First-principles data

At the DFT-PBEsol level, gamma-titanium monoaluminide (+3% isotropic strain within the (001) plane) shows a lattice parameter along the a axis of 2.882 Å, a lattice parameter c of 3.889 Å, a ρ of 3.849 g/cm3, an average nearest-neighbour interatomic distance of 2.817 Å, a distance from titanium to the closest atom in its first coordination shell of 2.817 Å and a maximum first-shell bond length around titanium of 2.882 Å. As measured, TiAl (tetragonal P4/mmm) has a = 2.826, c = 4.074 Å (phase in multiphase Dy-doped Ti-Al alloy, XRD Rietveld refinement). As measured, unstrained TiAl (γ, tetragonal, P4/mmm) has a density of 3.84 g/cm³.
At the DFT-PBEsol level, MoP [P-6m2] (+0.8% uniaxial strain along [0001]) shows a lattice parameter along the a axis of 3.198 Å, a lattice parameter c of 3.198 Å, a ρ of 7.439 g/cm3, an average nearest-neighbour interatomic distance of 2.443 Å, a distance from phosphorus to the closest atom in its first coordination shell of 2.443 Å and a maximum first-shell bond length around phosphorus of 2.443 Å. Measurements on unstrained MoP (P-6m2) find a density of 7.34 g/cm³. Measurements on unstrained MoP (WC type, P-6m2) find a = 3.23, c = 3.2 Å.
At the rev-vdW-DF2 level, boron nitride [Fmm2, #42] shows a lattice parameter along the a axis of 2.514 Å, a lattice constant b of 6.597 Å, a lattice parameter c of 4.348 Å, a ρ of 2.286 g/cm3, an average nearest-neighbour interatomic distance of 1.450 Å and a distance from nitrogen to the closest atom in its first coordination shell of 1.450 Å. Measurements on BN (cubic, F-43m) find a density of 3.5 g/cm³ (298 K).
According to DFT-PBEsol, TiWN [P3m1, #156] has a lattice parameter along the a axis of 2.979 Å, a lattice parameter c of 4.654 Å, a ρ of 11.41 g/cm3 and an average nearest-neighbour interatomic distance of 2.073 Å.